Calculated properties

- calcite-type ferric borate [R-3c]: r2SCAN+U, harmonic (remark: with Born charges and ε∞ in PBEsol+U) highest zone-center phonon frequency with LO-TO splitting 1343 1/cm
- orthorhombic palladium diselenide: r2SCAN+D4 highest zone-center phonon frequency with LO-TO splitting 268 1/cm
- cubic carbon [Fd-3m]: r2SCAN0 highest zone-center phonon frequency with LO-TO splitting 1390 1/cm; vs expt.: zone-centre LO phonon = 1332 cm⁻¹ (diamond)
- NiO [Fm-3m]: PBE+D3 (remark: D3 may have made this false) highest zone-center phonon frequency with LO-TO splitting 434 1/cm, longitudinal optical phonon frequency at the Γ point 434 1/cm; vs expt.: zone-centre LO phonon = 580 cm⁻¹ (298 K, green NiO, infrared)
- LiTi$_{2}$O$_{4}$ spinel: vdW-DF2 (remark: the same as without the splitting, since it is a metal in vdW-DF2) highest zone-center phonon frequency with LO-TO splitting 603 1/cm
- tetragonal EuPd$_{2}$Si$_{2}$ [I4/mmm]: revPBE+D3 (remark: the same as without the splitting, since it is a metal in revPBE+D3) highest zone-center phonon frequency with LO-TO splitting 415 1/cm
- rock-salt NbC [Fm-3m]: HSE06 hybrid DFT (remark: the same as without the splitting, since it is a metal in HSE06) highest zone-center phonon frequency with LO-TO splitting 547 1/cm
- pyrope (Mg$_{3}$Al$_{2}$Si$_{3}$O$_{12}$): r2SCAN meta-GGA highest zone-center phonon frequency with LO-TO splitting 1070 1/cm
- silicon: r2SCAN+D3 highest zone-center phonon frequency with LO-TO splitting 524 1/cm; vs expt.: zone-centre LO phonon = 508 cm⁻¹ (diamond, 290 K)
- oldhamite (calcium sulphide): PBE0 highest zone-center phonon frequency with LO-TO splitting 351 1/cm, longitudinal optical phonon frequency at the Γ point 351 1/cm; vs expt.: zone-centre LO phonon = 342 cm⁻¹
- chalcostibite copper antimony disulfide: DFT (PBE) highest zone-center phonon frequency with LO-TO splitting 323 1/cm
- zinc(II) oxide: B3LYP highest zone-center phonon frequency with LO-TO splitting 571 1/cm; vs expt.: zone-centre LO phonon = 583 cm⁻¹ (wurtzite, E1, bulk sample, Raman spectroscopy)